Within r2SCAN meta-GGA, Ag diffusing interstitially in C2SiTi3 (space group P6_3/mmc, no. 194) is found to have a q_Bader(Ag) at the transition state of -1.05 e, an Ag magnetic moment at the saddle point of 0 μ_B, a relaxation volume at the saddle point of 16.2 Å3, a shortest Ag-Si interatomic distance at the saddle point of 2.35 Å and a shortest Ag-Ti interatomic distance at the saddle point of 2.65 Å. Within r2SCAN meta-GGA, an interstitial silver impurity in amorphous hydrogenated carbon (a-C:H, 36% H) (charge +1, mean over cells) (remark: the glass is a bond-switching model) is found to have an Ag Bader charge, initial configuration of migration of 0.52 e, a total magnetization at the starting point of the migration path of 0.0 μ_B, a NN distance of Ag (initial state, IS, of the migration path) of 2.15 Å and a strain energy of the glass in the initial state of migration of 0.15 eV. One added atom of silver in NiSi (space group Pnma, no. 62) (having taken the site of one Ni, which it pushed off) was studied in r2SCAN meta-GGA, where its Bader charge on Ag equals -0.27 e, its atomic magnetic moment of silver equals 0 μ_B, its trace of the relaxation volume tensor equals 21.8 Å3, its d_min(Ag-Si) equals 2.42 Å and its d_min(Ag-Ni) equals 2.53 Å. an interstitial Ag impurity in carbon-doped silicon oxide (SiCOH) with 2 CH3 per 3 Si (charge -1, mean over cells' lowest sites) was studied in r2SCAN meta-GGA (remark: the glass is a bond-switching model), where its Bader charge of Ag equals 0.11 e and its total spin magnetic moment equals 0.0 μ_B.